Calculated properties

orthorhombic KAgAlF5 (Pmmm), +1.12% shear strain between [001] and [100] / GGA-PBEsol / E_strained − E_unstrained: 0.079 meV/atom / shear stress: 0.151 GPa